Computed values

With r²SCAN, we obtain for a neutral palladium-on-gold antisite defect (PdAu) in rhombohedral Mg4Pd3Au in R-3m, no. 166 (32-atom cell, μi = μi(pure element)) a formation energy of -0.2 eV. Calculations on an orthorhombic La2Ni3(110) slab in Cmce, no. 64 (8.8 Å thick film) with r²SCAN yield a work function of 3.0 eV. With HSE06, we obtain for an isolated sheet of Hf2TaS3Te3 (remark: doubtful) a work function of 4.6 eV. With PBEsol, we obtain for a neutral copper-site vacancy (VCu) (site 3 of 4) in trigonal ScCu8Sn3 in P3m1, no. 156 (36-atom host supercell) a density of states within about 0.4 eV of the Fermi level of 0.379 states/eV per atom.